Q: What does HSE06-D3(BJ) on r2SCAN+rVV10 geometries give for a bilayer of GaSe-type GaInS2 (S-In-Ga-S from the bottom) on GaSe-type GaInS2 (S-Ga-In-S from the bottom) in AbbA CbbC stacking (stacking listed bottom to top, anions in uppercase) (remark: not checked against measurements; sensitive to the layer spacing, which this method didn't relax)?
A: The relative stacking energy (reference: AbbA BaaB) is 1.68 meV per unit cell.